compound, space group, theory, average nearest-neighbor distance around As (CN = 3) [Å]
B4AlSb3As2, Imm2, PBE, 2.147
AsP, Cmc2_1, PBE+D3(BJ), 2.380